DFT results

## reaction Mo(PhEt)2* → Mo(PhEt)* + PhEt* on Mo(321) precovered with 0.6 PhEt per nm², 1.67 nm² cell, PhEt: ethylbenzene
rev-vdW-DF2 results
remark: this method missed its lab check on clean surfaces' barriers; any barrier to entering the layer is left out
ETS − E(gas-phase reactant): -5.15 eV

## amorphous Ga-Zn oxide (Ga:Zn = 1:5), Ga atom (bonded to 4 O; 3.88 Å from the defect) at interstitial H (charge -1; as a hydroxyl; nearest metals Zn at 2.5 Å, Zn at 2.5 Å, Zn at 3.3 Å, Zn at 3.4 Å and Zn at 3.6 Å)
r²SCAN results
remark: such values missed their lab check; a learned potential made the glass; it may ionize in a larger cell; metals trap two of the electrons, and in HSE06 such forms are almost never as stable as charge +1; the sign means little, as η is near 1
C_Q(⁷¹Ga): -12.5 MHz
quadrupolar asymmetry parameter ηQ: 0.97

## hydroxylated (1̄11) surface of monoclinic HfO₂ with 2.3 terminal and 2.3 bridging OH groups per nm², C atom (in C10H24N3W; bonded to N and 3 C; C-N 1.44 Å, C-C 1.53 to 1.54 Å) of the adsorbed product of the step O-H* + W(NtBu)2(NMe2)2 → O-W(NtBu)2(NMe2)* + HNMe2, adsorbate coverage of 0.76 per nm²
r2SCAN+rVV10 results
remark: the product may have lower forms
vertical distance above the highest heavy atom of the adsorbate-free surface: 3.6 Å

## B-O bond of BF₂-OSi(OH)₃ (model cluster of borosilicate glass) cleaved in water by two HF units, associative mechanism, 3 additional explicit waters, preformed etchant complex at 1 mol/L
PBE0-D3(BJ)/SMD//B3LYP-D4 results
remark: this method missed its lab check; in ωB97M-V/SMD it lies below a neighboring minimum, so is no barrier from that side
G(TS2, 2 H transfers) − G(separated reactants) at 25 °C: -24.5 kJ mol⁻¹

## α-cristobalite SiO2(101) with 4.9 single silanols per nm², band of the bend of OH bonded to Si (the highest in wavenumber of 4 such; one mode per cell) at the reacting site after the step O-Ru(C5H5)* + HCOOH → O-Ru(O2CH)* + CpH (earlier: RuCp2 binds at O-H and loses Cp as CpH), 1.6 nm² cell
GGA-PBEsol results
remark: such values missed their lab check in r2SCAN+rVV10; the product may have lower forms
harmonic frequency: 1057 cm^-1

## P21/c Hf₀.₅Zr₀.₅O₂ co-doped with 6.25% La and 3.12% Ce on the cation sublattice, charge-compensated by vacancies on 1.56% of O sites, stress-free, Zr₁₅Hf₁₄La₂CeO₆₃ SQS supercell, one configuration
HSE06 on r2SCAN+rVV10 geometries results
remark: not checked against measurements
calculated energy band gap (counting any defect levels): 3.6 eV

## silicon-I, Pt_Si–Cᵢ center, μ_tot(q = 0) = 0 μB, μ_tot(q = -1) = 1 μB, q = -1 in a metastable atomic configuration
HISS results
remark: the same atoms are lower as another defect; the spin is unsure; such values missed their lab check
photoluminescence linewidth at 0 K for recombination of a conduction-band electron with the defect in charge state 0: 0.10 eV
spectral width of the emission at T = 0 K (h⁺ capture, initial q = -1): 0.10 eV

## a free-standing (101) film of 6 cation layers cut from anatase (I41/amd) TiO2, 2×1 cell, bare, doped with 1 Ge for Ti per 39 Å² cell, dopants in the second cation layer
one-shot HSE06 on r2SCAN+rVV10 orbitals and geometries results
remark: the same calculation in r2SCAN+rVV10 missed its lab check
E_seg of Ge from mid-film, negative = favorable: -0.032 eV per Ge

## amorphous Ga-Zn-O with Ga:Zn = 2:1, O atom (bonded to 2 Ga and 1 Zn; 3.26 Å from the defect) at interstitial H (charge -1; as H on metal; nearest metals Ga at 1.7 Å, Ga at 1.8 Å, Zn at 2.7 Å, Zn at 3.0 Å and Ga at 3.1 Å)
LAK on r2SCAN geometries results
remark: such values missed their lab check; a learned potential made the glass; usually not the lowest form at this charge
C_Q (e²qQ/h) of ¹⁷O: 5.68 MHz

## hexagonal lanthana, Mn_La, charge +1, spin 3/2, about Cs symmetry, nucleus: O with 1 Mn at 1.79 Å and 3 La at 2.55 to 2.70 Å, 1.79 Å from the atom with the most spin, mean of 2 alike
r2SCAN on HSE06 geometries results
remark: this charge is never the stable one
quadrupolar coupling constant χ of oxygen-17: -4.39 MHz
net spin within the atom's Voronoi cell: 0.085 electrons

## metal-ferroelectric-metal stack of (001)-oriented Pca2_1 Hf₀.₅Zr₀.₅O₂ and Si-terminated CoSi₂(001) at zero bias, 8 cation planes thick, ordered alloy, fluorite-type CoSi2 strained to fit the film, abrupt single-domain model, polarization counted from cubic fluorite, with 1/2 O added for each outermost cation at its top interface
r2SCAN+rVV10 results
remark: not checked against measurements; the electrode is strained by up to 5.1%
change in mean electron barrier of both interfaces on polarization reversal (Pup − P_down): -0.88 eV
energy per unit area for upward polarization relative to downward: 0.03 J m⁻²
voltage on the top electrode that equalizes the depths of the two ferroelectric wells, to first order: -0.03 V

## Zr(C2H4)Cp2Cl adsorbed on Al-terminated D023-ZrAl3(110)
optB88-vdW//rev-vdW-DF2 results
remark: the same calculation in rev-vdW-DF2 missed its lab check
ΔEf [Zr(s), CH₄(g), HCl(g), H₂(g) reference]: 8.33 eV

## amorphous In2O3, O atom (bonded to 3 In; 3.69 Å from the defect) at interstitial H (charge +1; as a hydroxyl; nearest metals In at 2.6 Å, In at 2.7 Å, In at 3.1 Å, In at 3.3 Å and In at 3.4 Å)
HSE06 on r2SCAN geometries results
remark: such values missed their lab check; a learned potential made the glass; includes a lasting rearrangement of the glass
C_Q (e²qQ/h) of ¹⁷O: 5.42 MHz

## Br* on Si-terminated TaSi₂(101̄2) with Cl preadsorbed at a coverage of 3.9 nm⁻², slab cell with a surface area of 1.53 nm²
rev-vdW-DF2 results
remark: this method missed its lab check on clean surfaces
adsorption energy, with more negative values meaning stronger binding: -3.11 eV
coverage-induced change in adsorption energy from the clean surface (positive if weaker): 0.06 eV

## SnF₄ bulk phase (space group I4/mmm), etch reaction SnF4(s) + CO(g) → SnF4(CO)(g)
ωB97M-V//r2SCAN+rVV10 results
remark: only r2SCAN+rVV10 has a lab check's verdict
overall ΔE per removed atom: 1.69 eV

## zircon (ZrSiO₄), F_O–Hᵢ center, charge -1, spin 1/2, about C1 symmetry, nucleus: O with 1 Si at 1.61 Å and 2 Zr at 2.19 Å, 2.19 Å from the atom with the most spin, the higher in isotropic coupling's size of 2 such
r2SCAN on HSE06 geometries results
remark: in a test radical the isotropic part was over 25% off the all-electron value
isotropic hyperfine interaction with the oxygen-17 nucleus: 0.69 MHz
A_dip(¹⁷O) (A∥ = A_iso + 2A_dip): -1.04 MHz

## Ir(cyclo[CH2CHCHCHCHCH])(MeCp) adsorbed on Ir(100)
r2SCAN+rVV10//rev-vdW-DF2 results
remark: the same calculation in rev-vdW-DF2 missed its lab check; a bond is so stretched that an adsorbate may be little more than its pieces; an adsorbate's ring lies on the surface, and has nearly left its metal
energy of formation from Ir(s), CH₄(g) and H₂(g): 9.26 eV

## amorphous SiO_x network with stoichiometry x = 1.5 (represented by Si₄₄O₆₆), reaction Si-O + NH3 → Si-NH2 + H-O of one molecule with one Si-O bond, lowest located in a site search for this bond type
r2SCAN+rVV10 results
remark: this method missed its lab check on reaction energies; the glass is a bond-switching model
energy of the product minus that of the free molecule plus the empty glass: -0.04 eV

## HI adsorbed on Ru(0001) already carrying 9.8 CO adsorbates per square nanometre, slab cell with a surface area of 1.02 nm²
RPBE//rev-vdW-DF2 results
remark: the same calculation in rev-vdW-DF2 missed its lab check on clean surfaces; an adsorbed state may be short-lived
coverage-induced change in adsorption energy from the clean surface (positive if weaker): 0.72 eV

## cubic cobalt (space group Fm3̄m), S at a vacancy trap site, FM
RPBE results
remark: not checked against measurements; it has a very soft mode at the vacancy, so its vibrations are rough
common logarithm of the vacancy content per matrix atom that puts half of the S in S–vacancy complexes at 100 °C: -38.5
common logarithm of the vacancy content per matrix atom that puts half of the S in S–vacancy complexes at 400 °C: -22.5
common logarithm of the vacancy content per matrix atom that puts half of the S in S–vacancy complexes at 800 °C: -15.2

## RuO2 (space group P42/mnm), S trapped at a vacancy of Ru, S next to 3 O
PBEsol on rescaled r2SCAN geometries results
remark: not checked against measurements; run without spin, though r2SCAN would give the crystal moments
ZPE-uncorrected E_bind(S_i–vacancy) with attraction taken as positive: 4.55 eV
trapping energy of interstitial sulfur at the vacancy (positive if trapping is favourable, including r2SCAN zero-point energy): 4.58 eV

## amorphous Ga-Zn-O with Ga:Zn = 1:1, O atom (bonded to 3 Ga; 3.11 Å from the defect) at an O vacancy holding two H (charge 0; as two H on metals; the missing O was bonded to 2 Ga and 1 Zn; nearest metals Ga at 1.8 Å, Ga at 1.9 Å, Zn at 2.4 Å, Zn at 2.6 Å and Ga at 3.4 Å)
LAK on r2SCAN geometries results
remark: such values missed their lab check; a learned potential made the glass; includes a lasting rearrangement of the glass
C_Q (e²qQ/h) of ¹⁷O: 4.79 MHz

## cyclo[C(CHCH₃)CHCHCHCH] adsorbate on the Al-terminated (101̄1) surface of Ni₂Al₃
r2SCAN+rVV10//rev-vdW-DF2 results
remark: the same calculation in rev-vdW-DF2 missed its lab check on binding energies
Gibbs free energy change on adsorption (harmonic) at 200 °C and 10 Pa: -1.68 eV
Gibbs free energy change on adsorption (harmonic) at 300 °C and 10 Pa: -1.39 eV
Gibbs free energy change on adsorption (harmonic) at 400 °C and 10 Pa: -1.10 eV

## amorphous In-Zn-O with In:Zn = 1:2, In atom (bonded to 6 O; 3.73 Å from the defect) at an O vacancy with one H 2.5 Å away (charge -1; as H on metal; the missing O was bonded to 1 In and 3 Zn; the metals nearest to the vacant site are In at 1.6 Å, Zn at 1.8 Å, Zn at 1.8 Å, Zn at 2.1 Å and In at 3.4 Å)
r²SCAN results
remark: not checked against measurements; a learned potential made the glass; it may ionize in a larger cell; metals trap two of the electrons, and in HSE06 such forms are almost never as stable as charge +1; without the cell's charged background, about 0.2 eV higher per unit of positive charge; with the core hole its sign may differ
In 1s binding energy shift without final-state effects, relative to the In average in the defect-free film: -0.27 eV
initial-state ΔBE(In 1s) vs. the same atom without the defect: -0.06 eV